DFT results

| crystal | case | method | quadrupole coupling eQVzz/h of ¹⁴N [MHz] | net spin on the atom (in its Voronoi cell) [electrons] |
|---|---|---|---|---|
| wurtzite aluminium nitride | nitrogen self-interstitial adjacent to an yttrium-on-aluminum substitution, charge 0, spin 1/2, about Cs symmetry, nucleus: N with 4 Al at 1.85 to 1.91 Å, 2.72 Å from the atom with the most spin, mean of 2 alike | r2SCAN on HSE06 geometries | -0.70 | 0.013 |